formula	symmetry	method	result
Ca₂Ni₃PtAs₄	P-4m2, #115	r²SCAN	number of 4p electrons per arsenic atom in filled states 3.9; band center ε_4p − E_F of occupied As states -4.15 eV
NiIrZn	I4mm, #107	r²SCAN	number of 3d electrons per nickel atom in filled states 8.8; band center ε_3d − E_F of occupied Ni states -2.17 eV; number of 5d electrons per iridium atom in filled states 8.1; band center ε_5d − E_F of occupied Ir states -3.32 eV; number of 3d electrons per zinc atom in filled states 10; band center ε_3d − E_F of occupied Zn states -7.51 eV
Ba₂ZnSn₂	C2/m, #12	r²SCAN	number of 5p electrons per barium atom in filled states 6.0; band center ε_5p − E_F of occupied Ba states -14.25 eV; number of 3d electrons per zinc atom in filled states 10; band center ε_3d − E_F of occupied Zn states -7.56 eV; number of 5s electrons per tin atom in filled states 1.7; band center ε_5s − E_F of occupied Sn states -7.25 eV
La₈Ru₃Rh₂	C2/m, #12	r²SCAN	number of 5d electrons per lanthanum atom in filled states 2.0; band center ε_5d − E_F of occupied La states -1.87 eV; number of 4f electrons per lanthanum atom in filled states 0.2; band center ε_4f − E_F of occupied La states -1.80 eV; number of 4d electrons per ruthenium atom in filled states 7.5; band center ε_4d − E_F of occupied Ru states -1.87 eV